Computed values

Crystal	Symmetry	System	Method	Remark	Result
Zr4ZnInC2	P-6m2	Cd substituting for Zn, 1 in 4	DFT (PBEsol)	-	energy of substitution -0.12 eV
Mg2Pd	I41/amd, No. 141	V_Mg⁰ defect (14-fold site), 48-atom cell	DFT (r2SCAN)	-	D(E) averaged from about 0.4 eV below to about 0.4 eV above E_F 0.364 states/eV per atom
CrB-type MnB	-	Co_Mn defect, 1 in 12	hybrid DFT (HSE06)	-	D(E) averaged from about 0.4 eV below to about 0.4 eV above E_F 0.256 states/eV per atom; spin polarization near E_F -23.78 %; total spin magnetic moment of the cell 33.16 μB; largest atomic spin magnetic moment 3.231 μB
HfV2O6(110) surface	C2/m, No. 12	9.7 Å film	HISS	-	IP 7.71 eV
Mn2Ga2Ge	P-3m1, No. 164	-	DFT (PBEsol)	-	mean atomic volume 14.4 Å³ per atom
BaAg2VSe3S	P1, No. 1	-	SevenNet-l3i5 (machine-learned potential)	doubtful: it relaxed to a cell whose proportions differ from the given one's by over 8%	enthalpy of formation -0.83 eV/atom
MoFe4Pt	F-43m, No. 216	Fe_Pt⁰ defect, 24-atom cell, from the pure elements	rMS-RPBEl	doubtful: it includes the strain energy of another functional's geometry	E_form 1.25 eV
ZrAgPdSn	F-43m, No. 216	-	mBEEF	-	D(E) averaged from about 0.4 eV below to about 0.4 eV above E_F 0.349 states/eV per atom
Rb2PdSe2	Immm, No. 71	-	BEEF-vdW	-	Hill-averaged shear modulus G_H 12.42 GPa; VRH-averaged elastic modulus E 31.95 GPa; Hill-averaged Poisson ratio 0.286; polycrystalline longitudinal sound velocity 3.004 km/s; isotropic aggregate V_S 1.644 km/s; θ_D from the mean sound velocity 172.9 K
Ba3PtO4	I4/mmm, No. 139	-	hybrid DFT (HSE06)	-	calculated largest energy gap near the Fermi level 3.112 eV; calculated energy gap between occupied and unoccupied states 3.112 eV
MgPd6Ag5	C2/m, No. 12	V_Ag⁰ defect (site 1 of 3), 36-atom cell	DFT (PBEsol)	-	D(E) averaged from about 0.4 eV below to about 0.4 eV above E_F 0.532 states/eV per atom
Cd2Hg2ZnSe4S	Cm, No. 8	-	hybrid DFT (HSE06)	-	mean atomic volume 27.2 Å³ per atom
SrW4O12	Im-3m	neutral O interstitial, 34-atom cell, from the pure elements	DFT (PBEsol)	-	E_form 4.33 eV
RbNaMg2Bi2	P4mm, No. 99	-	PET-MAD-S 1.6 (machine-learned potential)	-	bulk modulus K 16 GPa
pyrochlore La2Sn2O7	-	As_O defect (next to 4 La), 1 in 28	r2SCAN+D3(BJ)-ATM	-	energy of substitution 11.63 eV
Co3PdNi	R3m, No. 160	Fe_Co defect (next to 9 Co and 3 Ni), 8.33% Fe	DFT (PBEsol)	doubtful: differences from other cells or methods may come from unequal k-meshes, smearings or other settings	total spin magnetic moment of the cell 25.01 μB
Ta3W3C2N4	P3m1	Cl substituting for N (site 3 of 4), 1 in 16	hybrid DFT (HSE06)	-	energy of substitution 6.62 eV
L12 TiPd3	-	titanium-site vanadium, 1 in 8	DFT (r2SCAN)	-	energy of substitution 1.26 eV
PtSbSe(11-20) surface	P3m1, No. 156	15.5 Å film	DFT (r2SCAN)	-	workfunction 5.04 eV
K2IrO4(001) surface	C2/m, No. 12	5.8 Å film	BEEF-vdW	-	calculated electronic band gap 0.00 eV
CaLa2Pd	Pnma, No. 62	-	PET-OMAD-S (machine-learned potential)	without LO-TO splitting	highest phonon wavenumber at q = 0 (without LO–TO splitting) 169 cm-1
Zr6Zn5In	Immm, No. 71	-	DFT (PBEsol)	without LO-TO splitting	highest phonon wavenumber at q = 0 (without LO–TO splitting) 221 cm-1
LuScTa2O8	P2, No. 3	-	DFT (r2SCAN)	-	enthalpy of formation -3.52 eV/atom
InGa5P2As4	Pm, No. 6	-	PET-OMat-S (machine-learned potential)	-	polycrystalline longitudinal sound velocity 4.791 km/s; isotropic aggregate V_S 2.783 km/s; θ_D from the mean sound velocity 320.0 K
SrIrSi(001) surface	P213, No. 198	6.4 Å film	r2SCAN+D3(BJ)	-	calculated electronic band gap 0.00 eV
Ca2MgPt4Sn3	P-4m2, No. 115	Sn_Pt⁰ defect (site 2 of 3), 30-atom cell	DFT (PBEsol)	-	mean radial displacement of the defect's first coordination shell (positive outward) 0.209 Å; max. displacement of host atoms 0.226 Å
ZnMoO4	P2/c	As substituting for Zn, 1 in 4	HISS	doubtful: differences from other cells or methods may come from unequal k-meshes, smearings or other settings	largest atomic spin magnetic moment 0.510 μB
AlF3	Pm-3m	neutral He interstitial, 64-atom cell, Al-rich	rev-vdW-DF2	doubtful: it includes the strain energy of another functional's geometry	E_form 0.17 eV
Fe5Co7	P3m1, No. 156	-	DFT (r2SCAN)	-	unit-cell parameter a 2.483 Å; length of lattice vector c 25.43 Å
SnSi11	P31m	neutral Si vacancy (site 2 of 5), 36-atom cell, Sn-rich	DFT-LDA	doubtful: it includes the strain energy of another functional's geometry	E_form 2.79 eV
Ag8In3(110) surface	C2/m, No. 12	3.7 Å film	DFT (PBEsol)	-	D(E) averaged from about 0.2 eV below to about 0.2 eV above E_F 0.419 states/eV per atom
LaOs4As12	Im-3	neutral As-on-Os antisite, 34-atom cell	DFT (r2SCAN)	-	D(E) averaged from about 0.4 eV below to about 0.4 eV above E_F 0.173 states/eV per atom